We ran r²SCAN+rVV10 on NaAgCl5 (C2/c) and found that its electrons per atom (filled shells, Ag 4d) is 9.5, its band centre from the Fermi level (filled shells, Ag 4d) is -3.70 eV, its electrons per atom (filled shells, Cl 3p) is 5.3 and its band centre from the Fermi level (filled shells, Cl 3p) is -2.74 eV.
We ran r²SCAN+U on PrCrO4 (I41/amd) and found that its largest spin moment within a sphere without 4f moments is 0.75 μB.
When C14H10N4S2 (P21/c) is calculated with r²SCAN+rVV10, the electron effective mass is 5.90 electron masses.
When CaPdPt3B (P6/mmm) is calculated with r2SCAN, the interband ε2 (3 eV) is 12 and the interband ε2 (5 eV) is 4.3.
When MoN (P63/mmc) is calculated with r2SCAN, the permittivity at 633 nm (ε1) is -12 and the permittivity at 633 nm (ε2) is 16.
When Cs3Tl2Te4 (C2/c) is calculated with r²SCAN+rVV10, the mean Bader basin volume (Cs) is 41.9 Å³, the mean Bader basin volume (Tl) is 30.3 Å³ and the mean Bader basin volume (Te) is 55.2 Å³.
We ran r2SCAN on Sc3MgS (Pm-3m) and found that its nearest neighbours (Sc–S) is 2.44 Å and its nearest neighbours (Sc–Mg) is 3.44 Å.
We ran HSE06 on Tl3NdAc2Te6 (C2/m) (remark: 4f levels left out) and found that its calculated band gap is 1.4 eV.
We ran r2SCAN on Li2RuO3 (C2/m) and found that its mean Bader basin volume (Li) is 2.8 Å³, its mean Bader basin volume (Ru) is 10.3 Å³ and its mean Bader basin volume (O) is 12.1 Å³.
When V3WMo3 (P21/m) is calculated with r2SCAN, the reflectance (450 nm) is 56 %, the reflectance (550 nm) is 59 %, the reflectance (633 nm) is 61 % and the reflectance (650 nm) is 61 %.
When LaPd4Al8 (I4/mmm) is calculated with r2SCAN, the plasma frequency is 4.48 eV, the rms Fermi velocity is 6.37 ×10⁵ m/s, the resistivity times mean free path is 17.6 ×10⁻¹⁶ Ω m², the lowest plasma frequency is 4.13 eV, the highest plasma frequency is 4.64 eV and the resistivity times mean free path along best axis is 17.0 ×10⁻¹⁶ Ω m².
When Sc2HfFe (Pnma) is calculated with r2SCAN, the formation energy is 0.1 eV per atom.
When Y5Sn3Ge (P63/mcm) is calculated with r2SCAN, the mean interband ε2 from 800 to 2500 nm is 27.
When NbMoPt6 (Pmm2) is calculated with r2SCAN, the bulk modulus is 280 GPa.
When Ca3Zn2In (P4/mmm) is calculated with r2SCAN, the resistivity times mean free path along worst axis is 15.9 ×10⁻¹⁶ Ω m².
When Ca2PdP2 (C2/m) is calculated with r2SCAN, the resistivity times mean free path along worst axis is 74.5 ×10⁻¹⁶ Ω m².
We ran r²SCAN shifted to the HSE06 gap on AgPt2S4 (P2/m) and found that its calculated onset above band gap is 0.58 eV, its onset of direct absorption at 10 per μm is 1.94 eV, its direct absorption at 589 nm is 18 per μm and its efficiency of an ideal solar cell 0.5 μm thick by direct absorption is 16.8 %.
When La3Rh9GeB2 (P-3m1) is calculated with r2SCAN, the states at the Fermi level is 0.73 per eV per atom.
We ran r2SCAN on Ti2NiRu (P4/mmm) and found that its mean Bader basin volume (Ti) is 9.7 Å³, its mean Bader basin volume (Ni) is 16.0 Å³ and its mean Bader basin volume (Ru) is 20.6 Å³.
When La3Rh4As4 (Immm) is calculated with r2SCAN, the reflectance (450 nm) is 45 %, the reflectance (550 nm) is 45 %, the reflectance (633 nm) is 48 % and the reflectance (650 nm) is 48 %.
When CaZrZn (I4/mmm) is calculated with r2SCAN, the interband ε2 (3 eV) is 6.9 and the interband ε2 (5 eV) is 5.4.
When Ti4AsN3 (P63/mmc) is calculated with r2SCAN, the permittivity at 633 nm (ε1) is -14 and the permittivity at 633 nm (ε2) is 19.
We ran r²SCAN+rVV10 on Ba3OSeS (P21/m) and found that its electron effective mass is 0.71 electron masses.
When KAlSb4 (Pnma) is calculated with r²SCAN+rVV10 shifted to the HSE06 gap, the calculated onset above band gap is 0.12 eV, the onset of direct absorption at 10 per μm is 2.03 eV, the direct absorption at 589 nm is 12 per μm and the efficiency of an ideal solar cell 0.5 μm thick by direct absorption is 20.1 %.